CsNaPo (100) surface [P4/nmm], film thickness 5.4 Å by LDA → E_vac − E_VBM 2.98 eV